Computed values

Within r2SCAN, trigonal Ba3YSb2O9 [P-3m1] is found to have a calculated smallest direct band-gap energy Eg,dir of 2.28 eV.
orthorhombic Li3Pd3InGe5 [Pbam] was studied in r2SCAN, where its V/N equals 16.3 Å^3/atom.
MgAuSn [Pnma] was studied in PBE, where its crystal density equals 8.48 g/cm3, its ΔE vs. competing phases equals 121 meV/atom, its cohesive energy equals 2.90 eV per atom and its density of states at the Fermi level equals 0.33 per eV per atom.
La2Os3Al [R-3m] was studied in r2SCAN, where its ΔEf equals -0.20 eV per atom.
Within r²SCAN+rVV10, hexagonal Sr4IrPt3 [P63/mmc] is found to have a magnetic moment per atom of 0.00 μB per atom.
Within r2SCAN, ZnPtTeO6 [P321] is found to have a magnetic moment per atom of 0.00 μB per atom.
Within DD-r²SCANH with spin-orbit coupling, PbLuCuS3 [Cmcm] is found to have an offset of the lowest direct gap above the band gap computed with DD-r²SCANH of 0.45 eV.
Within r2SCAN, tetragonal PtAg [P4/mmm] is found to have a magnetic moment per atom of 0.00 μB per atom.